Computed values

non-crystalline InGaZnO4, O atom (neighbours Ga at 1.88 Å (which has 4 O), Ga at 1.97 Å (5 O), Zn at 2.05 Å (4 O), Zn at 2.07 Å (4 O)), pristine, quenched model 4, 1 eV broadening, energies calibrated against the measured ZnO peak by LAK with a full core hole on r2SCAN geometries (remark: not checked against measurements; a learned potential made the glass) → O K-edge XAS peak cross-section (1st of 2 peaks) 1.44 Mb, peak absorption cross section at the oxygen K edge (2nd peak out of 2) 0.56 Mb
amorphous InGaO_x (In/Ga = 3/1), O atom (neighbours Ga at 1.85 Å (which has 4 O), In at 2.24 Å (6 O), In at 2.25 Å (5 O)), pristine, quenched model 3, 1 eV broadening, energies calibrated against the measured ZnO peak by r2SCAN with a full core hole (remark: not checked against measurements; a learned potential made the glass) → O K-edge XAS peak cross-section (1st of 2 peaks) 1.08 Mb, peak absorption cross section at the oxygen K edge (2nd peak out of 2) 0.83 Mb
amorphous In-Ga-Zn oxide (In:Ga:Zn = 1:2:1), O atom (neighbours In at 2.05 Å (which has 6 O), In at 2.10 Å (5 O), In at 2.19 Å (6 O), In at 2.28 Å (5 O)), defect-free, quenched sample 3, 1 eV broadening, energy scale calibrated to ZnO's measured peak by r2SCAN with half a core hole (remark: not checked against measurements; a learned potential made the glass) → O K-edge XAS peak cross-section (1st of 3 peaks) 1.27 Mb, peak absorption cross section at the oxygen K edge (2nd peak out of 3) 0.74 Mb, O K-edge XANES intensity at the top of peak 3 of 3 (as a cross section) 0.93 Mb
amorphous InGaO_x (In/Ga = 1/1), O atom (neighbours In at 2.12 Å (which has 5 O), In at 2.17 Å (6 O), In at 2.20 Å (6 O), In at 2.30 Å (6 O)), pristine, quenched model 3, 1 eV broadening, energies calibrated against the measured ZnO peak by r2SCAN with half a core hole (remark: not checked against measurements; a learned potential made the glass) → O K-edge XAS peak cross-section (1st of 4 peaks) 1.18 Mb, peak absorption cross section at the oxygen K edge (2nd peak out of 4) 1.06 Mb, O K-edge XANES intensity at the top of peak 3 of 4 (as a cross section) 0.89 Mb, maximum cross-section of the 4th of 4 peaks in the O K-edge absorption spectrum 0.39 Mb
amorphous In-Ga-Zn-O (In:Ga:Zn = 2:1:1), O atom (neighbours In at 2.02 Å (which has 5 O), In at 2.14 Å (6 O), In at 2.14 Å (6 O)), pristine, quenched model 2, 1 eV broadening, energies calibrated against the measured ZnO peak by r2SCAN with half a core hole (remark: not checked against measurements; a learned potential made the glass) → O K-edge XAS peak cross-section (1st of 5 peaks) 0.87 Mb, peak absorption cross section at the oxygen K edge (2nd peak out of 5) 0.80 Mb, O K-edge XANES intensity at the top of peak 3 of 5 (as a cross section) 0.92 Mb, maximum cross-section of the 4th of 5 peaks in the O K-edge absorption spectrum 0.47 Mb, maximum cross-section of the 5th of 5 peaks in the O K-edge absorption spectrum 0.42 Mb
amorphous In-Ga-Zn-O (In:Ga:Zn = 5:1:3), O atom (neighbours Zn at 2.08 Å (which has 4 O), In at 2.14 Å (5 O), In at 2.15 Å (5 O), In at 2.28 Å (6 O); 2.69 Å from the defect) at an O vacancy (charge 0; the missing O was bonded to 2 In and 2 Zn; nearest metals In at 1.4 Å, Zn at 1.8 Å, Zn at 2.6 Å, In at 2.6 Å and Zn at 3.1 Å), 1 eV broadening applied, energy calibrant: measured ZnO peak by LAK with a full core hole on r2SCAN geometries (remark: not checked against measurements; a learned potential made the glass) → O K-edge XAS peak cross-section (1st of 3 peaks) 0.78 Mb, peak absorption cross section at the oxygen K edge (2nd peak out of 3) 0.89 Mb, O K-edge XANES intensity at the top of peak 3 of 3 (as a cross section) 0.59 Mb